Simulation summary

When CaAl<sub>2</sub>ThO<sub>6</sub> (No. 11) is calculated with r2SCAN, the formation energy is -3.56 eV/atom.

When SrB4N4Te (P21/m) is calculated with HSE06, the computed band gap is 2.21 eV.

When the (2 1 0) facet of RhBe (No. 221) is calculated with PBE, the work function is 4.59 eV.

We ran r2SCAN+rVV10 on BaIn<sub>2</sub>Te<sub>4</sub> (No. 125) and found that its formation energy is -0.96 eV/atom.

We ran r2SCAN+rVV10 on the (0 0 1) facet of CoSbTe (No. 14) (no spin) and found that its surface energy is 0.89 J/m2.

We ran rev-vdW-DF2 on PbCuOBr (No. 11) and found that its volume is 22.0 Å³/atom.

We ran r2SCAN on La<sub>2</sub>CuGaSi (No. 63) and found that its magnetic moment is 0.00 μB/atom.

When alpha-zirconium nitride chloride (No. 59) is calculated with vdW-DF-cx, the formation energy is -1.96 eV/atom.

When Pd<sub>6</sub>InPo<sub>2</sub> (No. 99) is calculated with r2SCAN, the magnetic moment is 0.00 μB/atom.

When knock-on displacement of Hg in InP at a strain of −1.1% is calculated with VASP (LDA), the displacement threshold is 8.30 eV, the least electron energy that displaces is 507 keV, the barrier against return is 0.317 eV and the pair's relaxation volume is -12.5 Å³.

We ran r2SCAN+rVV10 on Cs<sub>6</sub>PdAu<sub>2</sub> (No. 162) and found that its largest atomic moment is 0.01 μB, its magnetisation is 0.01 T, its size of the spin polarisation at Fermi level is 22 % and its lead of parallel spins over the best other order is 16 meV per magnetic atom.

We ran HSE06 on LiBiO2 (P-3m1) and found that its computed band gap is 2.15 eV.